First-principles data

Compound	Symmetry	Method	Bulk modulus B [GPa]	lab value
tetragonal HgZnBe₂Se₄	I-42m	r2SCAN+rVV10	70	-
Ta4N5	I4/m	r2SCAN+rVV10	319	-
AuCd-type MoPt	-	r2SCAN	297	-
rock-salt DySb	-	r2SCAN	66	-
orthorhombic ZrSnO₄	Cmmm	r2SCAN	209	-
AgCu2PS4	Pmn21	r2SCAN+rVV10	82	-
orthorhombic Ba₂Au₃	Cmcm	r2SCAN	40	-
monoclinic La₂GaN₃	C2/c	r2SCAN+rVV10	137	-
perovskite MgGeO3	Pnma	r2SCAN	216	bulk modulus = 229 GPa (perovskite)
rhombohedral Y₃VO₆	R-3	r2SCAN+U	159	-
orthorhombic ZrNbSb	Pnma	r2SCAN	143	-
cubic CrAl₃	Pm-3m	r2SCAN	107	-
tetragonal YHfSn	P4/nmm	r2SCAN	82	-
tetragonal Sc₂TcSi₂	P4/mbm	r2SCAN	140	-
rhombohedral YSbSe₃	R3m	r2SCAN	26	-
orthorhombic AgCd₂AlS₄	Pmn2₁	r2SCAN	64	-
orthorhombic BaLaCuTe₃	Pnma	r2SCAN+rVV10	37	-
β-NaGaO₂	-	r2SCAN+rVV10	83	-
monoclinic Li₄Cr₅Ti₃O₁₆	P2/m	r2SCAN+U	138	-
orthorhombic WCoSi	Pnma	r2SCAN	274	-
monoclinic La₄Ga₂Sn₅	C2/m	r2SCAN	48	-
cubic Y₁₂Ni₆In	Im-3	r2SCAN	60	-
cubic Ba₆Ni₂₅S₂₇	Pm-3m	r2SCAN	67	-
tetragonal In₂SnSe	I-42d	r2SCAN+rVV10	43	-
monoclinic K₃Hg₄F₁₂	Pm	r2SCAN+rVV10	45	-
GaAlAsP	Cc	r2SCAN	81	-
orthorhombic SrB₄O₇	Pmn2₁	r2SCAN+rVV10	164	-
tetragonal MgNiIn₄	P4/mmm	r2SCAN+rVV10	55	-
monoclinic Ca₂HoBiMn₄O₁₂	Pm	r2SCAN	193	-
orthorhombic Sb₄S₃	Pnma	r2SCAN+D4	11	-
C14 MgCo₂	P6₃/mmc	r2SCAN	124	-
BaSi2-type SrGe₂	-	r2SCAN+rVV10	39	-